## α-quartz SiO2 (P3221), P_Si-F_i complex, charge +1, spin 1/2, about C1 symmetry, nucleus: F with 1 Si at 1.64 Å, part of the defect, 3.49 Å from the atom with the most spin
HSE06 results
remark: HSE06, which gave the structure, may spread the hole too far; in a test radical the isotropic part was over 25% off the all-electron value
principal ¹⁹F hyperfine value (smallest in size): -15.2 MHz
principal ¹⁹F hyperfine value (middle in size): -18.5 MHz
principal ¹⁹F hyperfine value (largest in size): 24.7 MHz
core-polarization part of the isotropic ¹⁹F hyperfine coupling: -9.41 MHz